scheelite-type CaZnF4; HSE06; bulk modulus K at the HSE06 level 71.7 GPa; HSE06 shear modulus G 26 GPa; E (HSE06) 70 GPa
Y2Ru (No. 11), no spin; r²SCAN; D_calc 6.38 g cm⁻³; E_coh per atom 5.13 eV per atom; DOS at the Fermi level 0.444 per eV per atom
α-Sb2O3; r²SCAN; D_calc 5.37 g cm⁻³; signed distance to the hull of all other phases (positive above) -57 meV atom⁻¹; E_coh per atom 4.13 eV per atom [expt.: density = 5.5 g/cm³ (senarmontite, single crystal); Sb2O3 (phase not stated): cohesive energy = 4.14 eV per atom (heats of formation)]
CuAuSn(114) (No. 139); PBEsol; WF 4.6 eV
LiCu2O2 (No. 62); r²SCAN; D_calc 5.51 g cm⁻³; signed distance to the hull of all other phases (positive above) -15 meV atom⁻¹; E_coh per atom 4.11 eV per atom
Tl3HoS3(101) (No. 11); r²SCAN+rVV10; surface formation energy 0.3 J/m²
LiBH3 (No. 14); r²SCAN+rVV10; bulk modulus B_0 30 GPa
Pt4Si(111) (No. 129); r²SCAN; surface formation energy 1.7 J/m²
CaH4As2O8(1-11) (No. 2); r²SCAN; surface formation energy 0.5 J/m²
MnSiF6 (No. 148); derived from the RPA on the spins' coupling (on r²SCAN+U's orbitals) (remark: too small to rank the orders); E_FM − E_AFM for the lowest antiparallel configuration (RPA) 0.3 meV per magnetic atom
TiV2O6 (P42/mnm); r²SCAN+U; largest site-resolved magnetic moment 0.83 Bohr magnetons; net magnetization 0.26 T; lowest energy among non-FM spin configurations, referenced to FM 5 meV per magnetic atom
FeRh3 (No. 194); r²SCAN; D_calc 11.25 g cm⁻³; signed distance to the hull of all other phases (positive above) 20 meV atom⁻¹; DOS at the Fermi level 0.70 per eV per atom